ωB97X-D3(BJ) predicts that gaseous Hf(O)H⁺ (triplet, rearranged, cation of: hydridooxohafnium) has a zero point energy (ZPE) of 0.344 eV.
r²SCAN+rVV10//rev-vdW-DF2 gives CCHCHC* + O* -> CCHCC* + OH* on Co (0001) (remark: the same calculation in rev-vdW-DF2 missed its lab check; its magnetic state may differ from rev-vdW-DF2's) a barrier height from the separately adsorbed reactants of 1.61 eV.
DFT-LDA predicts that Hf₀.₅Zr₀.₅O₂:Y (Pca2₁, 6.25% cation-site substitution, 1.56% of O sites vacant for charge balance) (zero stress, one Hf₁₅Zr₁₅Y₂O₆₃ special quasirandom structure (SQS)) (remark: not checked against measurements) has a ⟨ε∞⟩ of 5.24.
r²SCAN-D4//PBE0-D3(BJ) gives the gas-phase reaction Co(acac)2 → Co(CH3C(O)CHCO)(acac) + CH3 (acac: acetylacetonate) (remark: not checked against measurements; a ground state's spin is unsure) a molar reaction enthalpy at 298 K of 295.9 kJ mol⁻¹.
harmonic transition-state theory on rev-vdW-DF2 gives Mo(NH₃)Cl₅* → Mo(HCl)(NH₂)Cl₄* on the Mo/N-terminated β-Mo₂N(001) surface (remark: this method missed its lab check on barriers; only an estimate, as no saddle converged) a log10 of the forward rate coefficient in s⁻¹ at 200 °C of -6.5, a log10 of the forward rate coefficient in s⁻¹ at 300 °C of -3.0 and a log10 of the forward rate coefficient in s⁻¹ at 400 °C of -0.5.
PBEsol ΔSCF on r²SCAN geometries predicts that an arsenic–gallium divacancy (VAs–VGa) in zinc blende gallium(III) arsenide (charge 0, atom: Ga with 3 As at 2.39 to 2.40 Å, 3.0 Å from the defect) (remark: such values missed their lab check, which had only other elements; one k-point can split like atoms by about 0.3 eV; less sure, as charge may have moved towards the hole) has a Ga 2p XPS chemical shift relative to the defect-free host of 0.57 eV.
HSE06 ΔSCF on r²SCAN+rVV10 geometries predicts that a C atom (in C2H3O2; bonded to 3 H and C) of reacted acetic acid (split into C2H3O2 (on Mg) and H (on O)) on clean MgO(100) slab (θ = 0.71 nm⁻²) (remark: not checked against measurements; other products may be lower) has a C 1s BE shift (reference: C attached to C and 3 H in AcOH vapor) of -1.74 eV.
DFT (r2SCAN) predicts that a Fe substitutional on Ge (FeGe) in α-quartz germania has a local magnetic moment on the Fe atom in charge state 0, within its PAW sphere of 3.27 μB and a local magnetic moment on the Fe atom in charge state -1, within its PAW sphere of 4.05 μB.
LAK + Boltzmann transport with a constant mean free path predicts that CaNi₂Zn₃ (P6/mmm, hexagonal) (r2SCAN-relaxed structure) (remark: the same calculation in r2SCAN missed its lab check; may not be converged; so anisotropic that a polycrystal's value can lie far from the mean) has a 295 K Hall concentration (unsigned, from the mean Hall coefficient) of 3.20 ×10²² cm⁻³ and a Hall mobility per nm of mean free path at 295 K of 1.46 cm2/V·s.
r²SCAN-D4//ωB97X-D3(BJ) gives the gas-phase ligand exchange MoH2Cp2 + AlCl3 → MoH2CpCl + AlCpCl2 (remark: not checked against measurements) a relative enthalpy ΔH of the singlet TS in step 2 of 2 at 298 K (separated reactants as zero) of 90.0 kJ mol⁻¹.
rev-vdW-DF2 predicts that dissociation of adsorbed CH into C* and H* on Rh(111) (remark: this method missed its lab check) has an ETS − EIS, with the adsorbed reactant as initial state of 1.03 eV.
DFT (r2SCAN) gives (Ca, Ta)-codoped w-GaN with Ca on 4.17% and Ta on 2.08% of cation sites (0 GPa, Ga₄₅Ca₂TaN₄₈ quasirandom supercell, single configuration, one polar domain) (remark: not checked against measurements) an elastic stiffness C11 of 332 GPa, an elastic stiffness C12 of 129 GPa, an elastic stiffness C13 of 100 GPa, an elastic stiffness C33 of 352 GPa and an elastic stiffness C44 of 89 GPa.
PBE0-D3(BJ)//ωB97X-D3(BJ) predicts that SiHFBr⁺ formation from gas-phase SiHFBr₂ (e⁻ + SiHFBr₂ → SiHFBr⁺ + Br + 2e⁻) (remark: not checked against measurements) has a 0 K thermochemical limit for the reaction of 12.00 eV.
r²SCAN+rVV10 predicts that the reaction Si-H + H2 → Si-H + H2 of one molecule with one Si-H bond in a-SiCN:H (39 at.% H, Si₃₆N₂₂C₂₈H₅₄) (for a single site chosen for its low-energy transition state, bond length 1.49 Å, the Si under attack bound to 1 H, 2 N and 1 C and the departing H to 1 Si) (remark: the glass is a bond-switching model; other bonds change too; rough, as the saddle's unstable mode wasn't resolved) has a zero-point energy correction to the transition-state energy relative to the free gas and the empty glass of 0.06 eV.
DFT (r2SCAN) gives gallium(III) nitride (P6₃mc, hexagonal) (wurtzite phase, sheared on the (0001) plane in the [11̄00] direction at a fixed pressure of −2 GPa, remaining stresses relaxed, stress and strain measured from the hydrostatically loaded crystal) a volume strain εV under 1.4% applied shear strain of 0.0 %, a volume strain εV under 3.5% applied shear strain of 0.0 %, a volume strain εV under 7% applied shear strain of -0.1 %, a volume strain εV under 10.5% applied shear strain of -0.2 %, a volume strain εV under 14% applied shear strain of -0.4 % and a volume strain εV under 17.5% applied shear strain of -0.7 %.
transition-state theory on optB88-vdW//r²SCAN+rVV10 (no better than guessing on published processes) predicts that the initial uptake of HfCl4 after the inhibitor dichlorodimethylsilane (100 Pa; a layer with a one-molecule gap in each cell wherever it stays) on bare W(110) versus amorphous Si3N4 with 4.3 NH2 and 4.3 NH per nm² (precursor at 10 Pa) (remark: r2SCAN+rVV10 missed its lab check on sticking probabilities; first steps on ideal surfaces, not a film's selectivity; one patch of a glass that a learned potential made; the limits are for a further step that takes 1 s or no time; the slab has a lower form; this approach missed its lab check on selectivity; uptake on Si3N4 is rough; uptake on W(110) may be too high) has a lower bound on the base-10 logarithm of the uptake rate on W(110) relative to Si₃N₄ at 250 °C of 0.0 and an upper limit of log10 of the uptake rate on W(110) over that on Si₃N₄ at 250 °C of 1.4.
LAK on r²SCAN+rVV10 geometries gives 2H-phase MoS₂ (P63/mmc) with 12.5% substitution of Ta for Mo (dopant density 2.3×10²¹ cm⁻³) (bulk layered compound, periodic impurities in the neutral charge state, lattice vectors from r2SCAN+rVV10 before doping, SOC off) (remark: not checked against measurements) a no. of itinerant holes per dopant atom of 1.
RPBE on rescaled r²SCAN geometries gives P trapped at a vacancy in copper (Fm3̄m, cubic) (vacancies in thermal equilibrium, P2 partial pressure of 1 bar, neglecting compound formation) (remark: not checked against measurements) a log10 of the phosphorus solubility (atoms per host atom) at 800 °C of -2.1.
DD-r²SCAN predicts that the F-P pair (FC–PC) in 4H-silicon carbide (lowest-energy configuration for each charge state) (remark: not checked against measurements) has a donor level (+/0) above Ev of 2.78 eV, a pressure coefficient of the (+1/0) charge transition level with respect to the valence band edge of 2 meV/GPa and a rate of change with pressure of EC − ET for the (+1/0) level of 1 meV/GPa.
HSE06 on r²SCAN+rVV10 geometries gives SrTiO₃ (perovskite, 8 f.u. cell, 1 Cd in place of Sr) (sp. gr. C2, zero external stress) (remark: not checked against measurements) a calculated Eg of 3.64 eV.
CCSD(T)//PBE0-D3(BJ) gives the gas-phase reaction GeMe3(NC4H8) → GeMe3 + NC4H8 (NC4H8: pyrrolidino) (remark: not checked against measurements) a bond strength as the dissociation enthalpy at T = 298 K of 322.3 kJ mol⁻¹.
TASK on r²SCAN geometries predicts that GaAs (F-43m) with Te on 1.56% of the As sites (3.4×10²⁰ cm⁻³) (periodic array of neutral dopants, at the undoped r2SCAN lattice, no spin-orbit coupling) (remark: the same calculation in HSE06 missed its lab check) has a calculated doping-induced change in the separation of the host-like conduction and valence band edges of 0.009 eV.
ωB97M(2)//PBE0-D3(BJ) gives gaseous HfI4 (10 Pa mixed with 100 Pa of N₂) (remark: not checked against measurements) a log10 of the equilibrium share of formula units existing as monomer at 100 °C of 0.0, a log10 of the equilibrium share of formula units existing as monomer at 200 °C of 0.0, a log10 of the equilibrium share of formula units existing as monomer at 300 °C of 0.0 and a log10 of the equilibrium share of formula units existing as monomer at 400 °C of 0.0.
r²SCAN + harmonic transition-state theory predicts that interstitial N diffusion in palladium silicide (P6̄2m, hexagonal) (direction of minimum diffusivity, lying in the (001) plane) (remark: not checked against measurements; one saddle of the network is mostly a move of host atoms, with an assumed prefactor) has a log10 diffusivity (m²/s, T = 100 °C) of -30.5, a log10 diffusivity (m²/s, T = 400 °C) of -20.0, a log10 diffusivity (m²/s, T = 800 °C) of -15.1, a diffusion Ea (local Arrhenius slope, 400 °C) of 1.74 eV and a log₁₀[D₀/(m² s⁻¹)] at 400 °C of -6.9.
r²SCAN-D4//ωB97X-D3(BJ) predicts that the unimolecular decomposition of MoCl(CO)₃(g) to Mo(CO)₃(g) and Cl(g) (remark: not checked against measurements) has a bond dissociation energy at 0 K of 3.66 eV.
ωB97M-V/SMD//B3LYP-D4 predicts that the aqueous oxidation of the Ge-Si bond of Ge(SiH3)2F-SiH3 (a cluster model of SiGe) by peracetic acid (3 further explicit waters, etchant at 1 mol/L, multistep oxidation) (remark: this method missed its lab check) has a Gibbs free energy of association of the separated reactants into the reactant complex at 25 °C of 17.6 kJ mol⁻¹, a Gibbs free energy of the first transition state (Si-O bond formation and H transfer) relative to the separated reactants at 25 °C of 73.8 kJ mol⁻¹, a ΔG of the pre-cleavage intermediate measured from the separated reactants at 25 °C of 73.5 kJ mol⁻¹, a Gibbs energy of the second transition state relative to the separated reactants (Ge-O forms, Ge-Si breaks, O-O breaks and H transfer, 25 °C) of 84.9 kJ/mol and a G_rel of the product complex (25 °C, reference: infinitely separated reactants) of -430.3 kJ mol⁻¹.
r²SCAN+rVV10 predicts that the reaction Cr* + TiCl4(g) → [1 Ti in Cr's place, with 1 Cl adsorbed]* + CrCl3(g) at a top Cr atom (originally bonded to 5 O) on bare (011̄2) facet of Cr₂O₃ (periodic surface cell, 1.32 nm² in area) (remark: not checked against measurements) has a calculated reaction energy of the conversion reaction of 0.04 eV.
r²SCAN+rVV10 predicts that the reaction N-H* + N-SiH(NMe2)2* → (N)2SiH(NMe2)* + HNMe2 (later ligand exchange; following N-H* + SiH(NMe2)3 → N-SiH(NMe2)2* + HNMe2; the grafted Si is bonded to one NH of the surface) on β-Si₃N₄(0001), surface coverage 6.0 NH₂ nm⁻² and 6.0 NH nm⁻² (slab model with a 1.50 nm² lateral cell) (remark: not checked against measurements; may be largely strain) has an energy change of reaction, final state = separated products of 1.39 eV, a reaction energy to the adsorbed products, before desorption of 1.10 eV and a desorption energy of the gaseous product of 0.29 eV.
DFT (PBEsol) predicts that wurtzite GaN containing 4.17 at.% erbium relative to total cations (zero stress, one Ga₄₆Er₂N₄₈ special quasirandom structure (SQS)) (remark: the same calculation in r2SCAN+rVV10 missed its lab check) has an ε∞,⊥ of 5.95 and an εzz^∞ (z ∥ c) of 6.13.
r²SCAN on r²SCAN+rVV10 geometries gives a surface Al atom (bonded to 6 Ru and 3 Al, and to 2 C and Cr of the adsorbate; 0.1 Å below the adsorbate-free surface's top heavy atom) beside reacted Cr(CO)6 (split into C5CrO5 (on Al and Ru) and CO (on Al and Ru)) on clean RuAl(110) slab (θ = 1.00 nm⁻²) (remark: other products may be lower) a net Bader charge of the aluminum atom in the ground state of 2.04 e and a Bader charge on Al in the core-hole state, including the charge of the hole of 0.73 e.
ωB97M-V//ωB97X-D3(BJ) gives the gas-phase ligand exchange Rh(acac)(cod) + AlH3 → RhH(cod) + AlH2(acac) (acac: acetylacetonate, cod: 1,5-cyclooctadiene) (remark: not checked against measurements) a ΔH of reaction at 298 K of -77.7 kJ mol⁻¹, a free enthalpy of reaction ΔrG at 100 °C and 1 bar of -91.6 kJ mol⁻¹, a free enthalpy of reaction ΔrG at 200 °C and 1 bar of -95.8 kJ mol⁻¹, a free enthalpy of reaction ΔrG at 300 °C and 1 bar of -100.2 kJ mol⁻¹ and a free enthalpy of reaction ΔrG at 400 °C and 1 bar of -104.6 kJ mol⁻¹.
r²SCAN+rVV10 predicts that the reaction La(acac)2* + Hacac(g) → La(acac)3* + H* (on O) at a top La atom (originally bonded to 6 O) on clean hexagonal La₂O₃(0001) surface (periodic surface cell, 1.20 nm² in area) (remark: not checked against measurements; a state may be metastable; crowded by its periodic images) has a reaction energy ΔE for taking up the ligand of -2.20 eV.